Formula; Symmetry; Theory; Elastic constant C44 [GPa]; Poisson's ratio (Hill average); Longitudinal speed of sound in a polycrystal [km/s]; Transverse speed of sound in a polycrystal [km/s]; Elastic Debye temperature [K]
SnInAu; P4/nmm, #129; SevenNet-0 (machine-learned potential); 3.62; 0.443; 2.451; 0.782; 89.91